Relaxed structures from a DFT study of interstitial B at the Lomer edge dislocation in C (Fd-3m)

They can include metastable forms and reference structures, such as a clean host or a free molecule. Learned potentials proposed many of the starting structures, and made any amorphous part.

The defect in the dipole's cell (BC560, charge +1), relaxed in r2SCAN:
561
Lattice="12.608 -12.6352 -1.2587 12.6073 12.6352 1.2585 0 0 10.0687" pbc="T T T"
C 12.631 -11.26 0.004
C 13.993 -10.375 0.001
C 11.495 -10.315 0.008
C 12.909 -7.663 0.001
C 15.44 -7.691 0.001
C 7.974 -7.571 0
C 10.437 -7.628 0.001
C 11.683 -6.756 0.001
C 14.182 -6.772 0.001
C 16.738 -6.791 0.002
C 9.221 -6.742 0
C 5.483 -4.235 0
C 7.959 -4.234 0
C 10.388 -4.134 0
C 12.844 -4.073 0.002
C 15.371 -4.046 0.005
C 17.946 -4.02 0.019
C 20.613 -3.954 -0.015
C 6.721 -3.435 0
C 4.315 -3.307 0
C 9.128 -3.306 0
C 11.542 -3.191 0.001
C 14.031 -3.152 0.002
C 16.579 -3.104 0.007
C 19.193 -3.057 0.032
C 22.044 -3.054 -0.004
C 5.926 -0.849 0
C 7.52 -0.849 0
C 1.012 -0.463 0.002
C 3.51 -0.543 0
C 9.94 -0.544 0
C 12.446 -0.472 0.001
C 14.968 -0.427 0.002
C 23.728 -0.395 0.008
C 17.549 -0.325 0.003
C 21.248 -0.192 0.039
C 12.488 -12.15 1.261
C 14.072 -9.481 1.26
C 11.574 -9.429 1.262
C 12.873 -8.556 1.261
C 15.412 -8.602 1.26
C 10.405 -8.496 1.26
C 6.72 -5.904 1.259
C 9.218 -5.896 1.259
C 11.679 -5.875 1.26
C 14.176 -5.867 1.261
C 16.73 -5.867 1.266
C 19.315 -5.846 1.258
C 5.469 -5.071 1.259
C 7.972 -5.069 1.259
C 10.428 -5.004 1.259
C 12.894 -4.969 1.26
C 15.421 -4.955 1.263
C 17.997 -4.928 1.269
C 6.722 -2.627 1.259
C 4.382 -2.441 1.259
C 9.063 -2.439 1.259
C 11.454 -2.297 1.259
C 13.954 -2.255 1.261
C 16.537 -2.194 1.263
C 22.115 -2.165 1.26
C 19.231 -2.091 1.25
C 5.639 -1.676 1.259
C 7.806 -1.676 1.259
C 3.325 -1.433 1.259
C 10.122 -1.433 1.259
C 12.589 -1.359 1.26
C 15.112 -1.312 1.261
C 23.564 -1.29 1.262
C 17.732 -1.203 1.261
C 20.993 -1.134 1.25
C 5.174 1.191 1.259
C 8.272 1.191 1.259
C 2.547 1.315 1.26
C 10.904 1.313 1.259
C 13.437 1.362 1.259
C 15.913 1.429 1.259
C 22.784 1.471 1.272
C 18.253 1.653 1.254
C 20.432 1.681 1.261
C 6.721 2.076 1.259
C 3.98 2.186 1.259
C 9.464 2.189 1.259
C 12.065 2.258 1.259
C 14.578 2.297 1.259
C 16.987 2.423 1.255
C 21.693 2.45 1.262
C 19.334 2.615 1.255
C 5.42 4.904 1.259
C 8.012 4.911 1.258
C 10.602 4.954 1.258
C 13.143 4.969 1.258
C 15.618 4.997 1.258
C 18.077 5.059 1.258
C 6.712 5.849 1.259
C 9.293 5.864 1.258
C 11.861 5.868 1.258
C 14.367 5.873 1.258
C 16.83 5.888 1.258
C 19.328 5.896 1.258
C 15.66 8.499 1.259
C 10.651 8.611 1.259
C 13.199 8.565 1.26
C 14.507 9.445 1.259
C 12.014 9.496 1.26
C 12.625 -11.263 2.517
C 13.99 -10.376 2.517
C 11.487 -10.323 2.517
C 12.909 -7.662 2.518
C 15.441 -7.691 2.519
C 7.973 -7.572 2.517
C 10.436 -7.628 2.517
C 11.683 -6.757 2.517
C 14.183 -6.772 2.518
C 16.739 -6.789 2.52
C 9.22 -6.742 2.517
C 5.482 -4.235 2.517
C 7.96 -4.234 2.517
C 10.391 -4.134 2.517
C 12.852 -4.072 2.518
C 15.39 -4.039 2.519
C 17.989 -3.98 2.52
C 20.633 -3.954 2.511
C 6.721 -3.435 2.517
C 4.313 -3.307 2.517
C 9.129 -3.306 2.517
C 11.547 -3.191 2.518
C 14.045 -3.15 2.518
C 16.621 -3.096 2.52
C 22.019 -3.075 2.515
C 19.305 -2.993 2.517
C 5.925 -0.849 2.517
C 7.52 -0.849 2.517
C 1 -0.466 2.518
C 3.506 -0.544 2.518
C 9.942 -0.544 2.517
C 12.452 -0.471 2.518
C 14.983 -0.426 2.518
C 23.69 -0.41 2.521
C 17.591 -0.319 2.518
C 21.087 -0.296 2.52
C 5.005 0.312 2.517
C 8.441 0.313 2.517
C 2.405 0.429 2.518
C 11.044 0.428 2.517
C 13.576 0.475 2.518
C 16.091 0.542 2.518
C 22.595 0.57 2.523
C 18.535 0.831 2.515
C 20.146 0.846 2.515
C 6.721 3.002 2.517
C 4.044 3.09 2.518
C 9.398 3.094 2.517
C 11.982 3.153 2.517
C 14.49 3.189 2.517
C 16.92 3.293 2.516
C 21.749 3.311 2.519
C 19.331 3.425 2.516
C 5.407 3.972 2.518
C 8.031 3.977 2.517
C 10.634 4.04 2.517
C 13.183 4.072 2.517
C 15.654 4.125 2.516
C 18.09 4.223 2.516
C 20.571 4.228 2.517
C 16.83 6.736 2.517
C 9.294 6.796 2.514
C 11.863 6.776 2.517
C 14.369 6.756 2.517
C 15.62 7.629 2.517
C 8.004 7.748 2.513
C 10.608 7.698 2.517
C 13.15 7.668 2.518
C 14.599 10.339 2.518
C 12.1 10.39 2.519
C 13.47 11.282 2.519
C 12.488 -12.15 3.773
C 14.072 -9.481 3.775
C 11.574 -9.43 3.772
C 12.873 -8.557 3.773
C 15.411 -8.603 3.775
C 10.405 -8.497 3.774
C 6.721 -5.904 3.776
C 9.219 -5.896 3.775
C 11.68 -5.875 3.775
C 14.179 -5.865 3.775
C 16.738 -5.858 3.776
C 19.321 -5.841 3.775
C 5.469 -5.071 3.776
C 7.972 -5.069 3.776
C 10.429 -5.003 3.775
C 12.897 -4.968 3.775
C 15.429 -4.95 3.776
C 18.016 -4.909 3.775
C 6.722 -2.626 3.776
C 4.38 -2.44 3.776
C 9.064 -2.439 3.776
C 11.457 -2.297 3.776
C 13.962 -2.255 3.776
C 16.56 -2.189 3.775
C 22.09 -2.175 3.776
C 19.303 -2.069 3.776
C 5.638 -1.676 3.776
C 7.806 -1.676 3.776
C 3.322 -1.433 3.776
C 10.123 -1.433 3.776
C 12.592 -1.359 3.776
C 15.123 -1.311 3.775
C 23.542 -1.297 3.775
C 17.757 -1.196 3.775
C 20.911 -1.177 3.776
C 5.174 1.191 3.776
C 8.272 1.192 3.776
C 2.545 1.314 3.776
C 10.904 1.313 3.776
C 13.438 1.362 3.776
C 15.916 1.429 3.776
C 22.762 1.451 3.775
C 18.248 1.662 3.775
C 20.426 1.674 3.775
C 6.722 2.076 3.776
C 3.98 2.186 3.776
C 9.464 2.189 3.776
C 12.066 2.258 3.776
C 14.579 2.297 3.776
C 16.986 2.427 3.776
C 21.686 2.443 3.775
C 19.333 2.616 3.775
C 5.421 4.906 3.776
C 8.012 4.912 3.775
C 10.602 4.954 3.775
C 13.142 4.969 3.776
C 15.618 4.996 3.776
C 18.077 5.059 3.776
C 6.716 5.852 3.776
C 9.293 5.865 3.775
C 11.861 5.868 3.775
C 14.367 5.873 3.776
C 16.83 5.888 3.776
C 19.328 5.895 3.776
C 15.657 8.5 3.776
C 10.644 8.61 3.775
C 13.193 8.565 3.776
C 14.502 9.445 3.776
C 12 9.492 3.776
C 12.631 -11.26 5.03
C 13.992 -10.375 5.032
C 11.495 -10.315 5.026
C 12.909 -7.663 5.032
C 15.44 -7.691 5.032
C 7.974 -7.571 5.034
C 10.437 -7.628 5.033
C 11.684 -6.757 5.033
C 14.183 -6.772 5.032
C 16.739 -6.789 5.031
C 9.221 -6.742 5.034
C 5.482 -4.235 5.034
C 7.96 -4.234 5.034
C 10.391 -4.134 5.034
C 12.852 -4.072 5.033
C 15.39 -4.039 5.032
C 17.989 -3.98 5.03
C 20.633 -3.954 5.04
C 6.721 -3.435 5.034
C 4.313 -3.307 5.034
C 9.129 -3.306 5.034
C 11.547 -3.191 5.034
C 14.045 -3.15 5.033
C 16.621 -3.096 5.031
C 22.019 -3.075 5.036
C 19.304 -2.993 5.034
C 5.925 -0.849 5.034
C 7.52 -0.849 5.034
C 1 -0.467 5.033
C 3.506 -0.544 5.034
C 9.942 -0.544 5.034
C 12.452 -0.471 5.034
C 14.983 -0.426 5.033
C 23.691 -0.41 5.03
C 17.591 -0.319 5.033
C 21.087 -0.296 5.031
C 5.005 0.312 5.034
C 8.441 0.313 5.034
C 2.405 0.429 5.034
C 11.044 0.428 5.034
C 13.576 0.475 5.033
C 16.091 0.542 5.033
C 22.595 0.57 5.028
C 18.535 0.831 5.036
C 20.146 0.846 5.035
C 6.721 3.002 5.034
C 4.044 3.09 5.034
C 9.398 3.095 5.034
C 11.982 3.153 5.034
C 14.49 3.189 5.034
C 16.92 3.293 5.035
C 21.749 3.31 5.032
C 19.331 3.425 5.035
C 5.408 3.972 5.034
C 8.031 3.977 5.034
C 10.634 4.041 5.034
C 13.182 4.072 5.034
C 15.654 4.125 5.035
C 18.09 4.222 5.035
C 20.571 4.228 5.034
C 16.83 6.736 5.034
C 9.295 6.795 5.034
C 11.863 6.776 5.034
C 14.368 6.757 5.034
C 15.619 7.629 5.034
C 8.009 7.745 5.034
C 10.607 7.697 5.034
C 13.148 7.668 5.034
C 14.594 10.338 5.034
C 12.088 10.387 5.034
C 13.462 11.28 5.034
C 12.5 -12.147 6.29
C 14.073 -9.481 6.292
C 11.576 -9.428 6.29
C 12.874 -8.556 6.291
C 15.412 -8.602 6.292
C 10.407 -8.494 6.291
C 6.721 -5.904 6.293
C 9.219 -5.896 6.292
C 11.679 -5.876 6.292
C 14.176 -5.867 6.29
C 16.73 -5.867 6.285
C 19.315 -5.846 6.293
C 5.469 -5.071 6.293
C 7.972 -5.069 6.292
C 10.428 -5.004 6.292
C 12.894 -4.969 6.291
C 15.421 -4.955 6.288
C 17.997 -4.929 6.281
C 6.722 -2.627 6.293
C 4.382 -2.441 6.292
C 9.063 -2.439 6.292
C 11.454 -2.298 6.292
C 13.954 -2.256 6.29
C 16.537 -2.194 6.288
C 22.116 -2.165 6.291
C 19.23 -2.092 6.301
C 5.639 -1.676 6.292
C 7.806 -1.676 6.292
C 3.325 -1.433 6.292
C 10.122 -1.433 6.292
C 12.589 -1.359 6.291
C 15.112 -1.312 6.289
C 23.565 -1.29 6.289
C 17.732 -1.203 6.29
C 20.994 -1.134 6.301
C 5.174 1.19 6.292
C 8.272 1.191 6.293
C 2.547 1.315 6.292
C 10.904 1.313 6.293
C 13.437 1.362 6.292
C 15.913 1.429 6.292
C 22.784 1.471 6.278
C 18.253 1.653 6.297
C 20.431 1.681 6.29
C 6.722 2.076 6.293
C 3.981 2.186 6.292
C 9.464 2.189 6.293
C 12.065 2.258 6.292
C 14.578 2.297 6.292
C 16.987 2.423 6.296
C 21.693 2.45 6.289
C 19.334 2.615 6.296
C 5.421 4.906 6.292
C 8.012 4.912 6.293
C 10.602 4.954 6.293
C 13.142 4.969 6.293
C 15.618 4.997 6.293
C 18.077 5.059 6.293
C 6.716 5.852 6.292
C 9.293 5.865 6.294
C 11.861 5.868 6.293
C 14.367 5.873 6.293
C 16.83 5.888 6.293
C 19.328 5.896 6.293
C 15.657 8.5 6.292
C 10.644 8.61 6.293
C 13.193 8.565 6.292
C 14.502 9.445 6.292
C 12 9.492 6.292
C 16.738 -6.791 7.549
C 12.844 -4.073 7.549
C 15.37 -4.046 7.546
C 17.946 -4.02 7.532
C 14.031 -3.152 7.549
C 16.578 -3.104 7.543
C 19.193 -3.057 7.519
C 1.013 -0.463 7.55
C 14.968 -0.427 7.549
C 23.728 -0.395 7.543
C 17.549 -0.325 7.548
C 21.248 -0.191 7.512
C 16.081 0.541 7.549
C 22.641 0.606 7.525
C 21.753 3.314 7.549
C 12.1 10.39 7.549
C 13.47 11.282 7.55
C 12.634 -11.259 7.551
C 13.994 -10.375 7.551
C 11.497 -10.315 7.551
C 12.909 -7.663 7.551
C 15.44 -7.691 7.55
C 7.975 -7.571 7.551
C 10.437 -7.628 7.551
C 11.684 -6.756 7.551
C 14.182 -6.772 7.55
C 9.221 -6.742 7.551
C 5.483 -4.235 7.551
C 7.959 -4.234 7.551
C 10.388 -4.134 7.551
C 20.613 -3.954 7.566
C 6.721 -3.435 7.551
C 4.315 -3.307 7.551
C 9.128 -3.306 7.551
C 11.542 -3.191 7.551
C 22.044 -3.054 7.555
C 5.926 -0.849 7.551
C 7.52 -0.849 7.551
C 3.51 -0.543 7.551
C 9.94 -0.544 7.551
C 12.446 -0.472 7.551
C 5.006 0.312 7.551
C 8.441 0.313 7.551
C 2.409 0.429 7.551
C 11.043 0.428 7.551
C 13.572 0.474 7.55
C 18.531 0.812 7.562
C 20.191 0.861 7.555
C 6.721 3.002 7.551
C 4.044 3.09 7.551
C 9.398 3.094 7.551
C 11.982 3.153 7.551
C 14.491 3.189 7.551
C 16.921 3.293 7.552
C 19.332 3.426 7.552
C 5.407 3.972 7.551
C 8.031 3.977 7.551
C 10.634 4.04 7.551
C 13.183 4.072 7.551
C 15.654 4.125 7.552
C 18.09 4.223 7.552
C 20.573 4.23 7.551
C 16.83 6.736 7.551
C 9.294 6.795 7.555
C 11.863 6.776 7.552
C 14.369 6.757 7.551
C 15.62 7.629 7.551
C 8.003 7.748 7.555
C 10.608 7.698 7.552
C 13.149 7.668 7.551
C 14.599 10.339 7.55
C 12.5 -12.147 8.813
C 14.073 -9.481 8.81
C 11.576 -9.428 8.812
C 12.874 -8.556 8.811
C 15.412 -8.602 8.81
C 10.407 -8.494 8.811
C 6.721 -5.904 8.81
C 9.218 -5.896 8.81
C 11.678 -5.876 8.81
C 14.174 -5.867 8.81
C 16.728 -5.868 8.81
C 19.311 -5.85 8.81
C 5.47 -5.071 8.81
C 7.972 -5.069 8.81
C 10.427 -5.004 8.81
C 12.893 -4.969 8.81
C 15.418 -4.954 8.81
C 17.994 -4.932 8.81
C 6.723 -2.627 8.81
C 4.385 -2.441 8.81
C 9.061 -2.44 8.81
C 11.447 -2.298 8.81
C 13.928 -2.256 8.81
C 16.44 -2.195 8.81
C 18.85 -2.202 8.81
C 22.248 -2.145 8.81
C 5.64 -1.677 8.81
C 7.806 -1.676 8.81
C 3.33 -1.433 8.81
C 10.119 -1.433 8.81
C 12.579 -1.361 8.81
B 19.984 -1.431 8.809
C 15.077 -1.319 8.81
C 23.619 -1.292 8.81
C 17.582 -1.231 8.81
C 21.296 -0.989 8.81
C 5.175 1.191 8.81
C 8.272 1.191 8.81
C 2.548 1.315 8.81
C 10.903 1.313 8.81
C 13.437 1.361 8.81
C 15.914 1.428 8.81
C 22.788 1.476 8.81
C 18.257 1.651 8.81
C 20.441 1.69 8.81
C 6.721 2.076 8.81
C 3.981 2.186 8.81
C 9.464 2.189 8.81
C 12.065 2.257 8.81
C 14.578 2.296 8.81
C 16.988 2.423 8.81
C 21.7 2.456 8.81
C 19.336 2.617 8.81
C 5.42 4.904 8.809
C 8.012 4.911 8.81
C 10.602 4.954 8.81
C 13.143 4.969 8.81
C 15.618 4.997 8.81
C 18.077 5.06 8.81
C 6.712 5.849 8.809
C 9.293 5.864 8.811
C 11.861 5.868 8.81
C 14.367 5.873 8.81
C 16.83 5.888 8.81
C 19.329 5.896 8.81
C 15.66 8.5 8.809
C 10.651 8.611 8.809
C 13.199 8.565 8.808
C 14.507 9.445 8.809
C 12.014 9.496 8.809
C 5.006 0.312 10.069
C 8.441 0.313 10.069
C 2.409 0.429 10.069
C 11.043 0.428 10.069
C 13.572 0.474 10.07
C 16.081 0.541 10.071
C 22.64 0.606 10.094
C 18.531 0.812 10.057
C 20.191 0.862 10.064
C 6.72 3.001 10.069
C 4.044 3.09 10.069
C 9.398 3.094 10.069
C 11.983 3.153 10.069
C 14.491 3.189 10.069
C 16.921 3.293 10.067
C 21.753 3.314 10.07
C 19.332 3.427 10.068
C 5.407 3.971 10.069
C 8.03 3.976 10.069
C 10.635 4.04 10.069
C 13.183 4.072 10.068
C 15.654 4.125 10.068
C 18.09 4.223 10.068
C 20.573 4.23 10.069
C 16.831 6.736 10.068
C 9.293 6.794 10.069
C 11.863 6.777 10.068
C 14.369 6.757 10.068
C 15.62 7.629 10.068
C 7.999 7.742 10.069
C 10.608 7.699 10.069
C 13.15 7.669 10.068
C 14.609 10.34 10.068
C 12.138 10.394 10.069
C 13.485 11.282 10.069
